DFT results

- diamond cubic Si in Fd3̄m, No. 227, hydrogen in an interstitial position next to substitutional germanium (Hᵢ–Ge_Si), charge 0, spin 1/2, about C3v symmetry, nucleus: Si with 4 Si at 2.33 to 2.36 Å, 3.52 Å from the atom with the most spin, mean of 3 alike: HSE (remark: this charge is never the stable one; probably depends on the cell's size; rough, as it's sensitive to the k-mesh; the isotropic part lacks core polarization) eigenvalue of A(²⁹Si) closest to zero -8.42 MHz, median-magnitude eigenvalue of A(²⁹Si) -9.84 MHz, largest-magnitude principal component of A(²⁹Si) -10.7 MHz
- pristine RuAl (110) facet, surface Al atom (bonded to 6 Ru and 4 Al, and to 2 C and Ru of the adsorbate; 0.1 Å below the adsorbate-free surface's top heavy atom) beside reacted tricarbonyl(2,3-dimethylbutadiene)ruthenium (split into C8H10O2Ru (on Al and Ru) and CO (on Ru)), adsorption density 1.00 nm⁻²: RPBE ΔSCF on r2SCAN+rVV10 geometries (remark: its lab check passed, but had no case like this; other products may be lower) Al 2p3/2 relative binding energy (substrate line set to zero) 0.61 eV
- gas-phase reaction AlHMe2 + NH3 → AlMe2(NH2) + H2: transition-state theory on PBE0-D3(BJ) (remark: not checked against measurements; the barrier from the reactants' complex may be much higher) log10 of the pseudo-first-order rate constant in s⁻¹ at 100 Pa of co-reactant and 200 °C 3.1, log10 of the pseudo-first-order rate constant in s⁻¹ at 100 Pa of co-reactant and 300 °C 3.1, log10 of the pseudo-first-order rate constant in s⁻¹ at 100 Pa of co-reactant and 400 °C 3.0
- substrate-free 1L h-BN with one adsorbed Co atom: r2SCAN+rVV10+SOC (remark: such values missed their lab check) ε(0/+1) − E_v 1.15 eV, CTL (+1/0) w.r.t. vacuum -4.89 eV, ε(−1/0) − E_v 4.43 eV, CTL (0/-1) w.r.t. vacuum -1.61 eV
- Al-substituted polar orthorhombic Hf₀.₅Zr₀.₅O₂ with Al on 6.25% of cation sites and 1.56% of the O sites vacant to compensate it, lattice-matched to the polar phase's (001) plane under 0% biaxial strain, own minimum-energy orientation, cation disorder from a single Hf₁₅Zr₁₅Al₂O₆₃ SQS: r2SCAN+rVV10 volume/cation 33.21 Å³, (σ_xx + σ_yy)/2 with z along the plane normal, tensile positive 0.0 GPa
- amorphous Ta2O5 with 4.7 OH per nm², reaction O-H* + HfI4 → O-HfI3* + HI, 1.27 nm² cell, gas at 10 Pa: transition-state theory on optB88-vdW//r2SCAN+rVV10 (remark: r2SCAN+rVV10 missed its lab check on sticking probabilities; includes a surface proton's move; one patch of a glass that a learned potential made; the slab has a lower form) Arrhenius activation energy at 250 °C, relative to the adsorbed state 0.78 eV, log10 of the first-order rate constant for reaction of the adsorbed species, in s⁻¹, at 250 °C 4.0
- zinc-blende GaAs in F-43m, Pb on Ga's site: DD-RSH-CAM (remark: a charge may not be stable; this method missed its lab check) q_min (lowest stable charge state) -1 e
- CCHCHCC adsorbed on the Mo(321) surface: RPBE//rev-vdW-DF2 (remark: the same calculation in rev-vdW-DF2 missed its lab check) E_form using CH₄ gas and H₂ gas as references 5.59 eV